MS2 gives orthorhombic Li2HfV intermetallic (Pmmm, #47) (remark: doubtful: it includes the strain energy of another functional's geometry) a formation energy of 0.44 eV/atom. r2SCAN+D3(BJ) gives a sheet of BiSbSe2Te (remark: doubtful: it includes the strain energy of another functional's geometry) a formation energy of -0.20 eV/atom. r²SCAN gives trigonal In3GaTe2Se2 (P3m1, #156) (remark: doubtful: it includes the strain energy of another functional's geometry) a formation energy of -0.52 eV/atom. rev-vdW-DF2 gives an ultrathin sheet of gallium(II) sulfide a formation energy of -0.70 eV/atom. PET-OMat-S (machine-learned potential) gives GeSi2 (I41/amd) a formation energy of 0.02 eV/atom. GGA-PBEsol predicts that monoclinic PbSiSnGe (Pm, #6) (SL with (m, n) = (1, 1)) has a formation energy of 0.25 eV/atom. optB88-vdW gives orthorhombic PtNiGe2 (platinum nickel germanide) (Pmn21, #31) a formation energy of -0.27 eV/atom. GGA-PBE predicts that Ga2ScAlAs4 (Pc) (2 + 2 superlattice) has a formation energy of -0.47 eV/atom.